Simulation summary

compound; case; theory; remark; result
gas-phase reaction In(hfac) + H2O → In(OH) + Hhfac; hfac: hexafluoroacetylacetonato; ωB97M-V//PBE0-D3(BJ); not checked against measurements; "enthalpy of reaction at 298 K 95.3 kJ/mol; reaction free energy at 298 K and 1 bar 89 kJ/mol; reaction free energy at 500 K and 1 bar 83 kJ/mol; reaction free energy at 700 K and 1 bar 77 kJ/mol"
the gas-phase oxidative addition Ir(acac)(CO) + CH3CH2I → Ir(C2H5)(acac)I(CO); acac: acetylacetonate; PW6B95-D3(BJ)//ωB97X-D3(BJ); the same calculation in ωB97M-V missed its lab check on transition metals' reaction enthalpies; ΔH_rxn at 298 K -231.3 kJ/mol
gas-phase reaction SiH3(NMe2) + NH3 → SiH2(NH2)(NMe2) + H2; -; r²SCAN-D4//PBE0-D3(BJ); -; enthalpy of reaction at 298 K -56.8 kJ/mol
gas-phase reaction BH2I → BI + H2; -; rev-vdW-DF2//PBE0-D3(BJ); not checked against measurements; enthalpy of reaction at 298 K 276.5 kJ/mol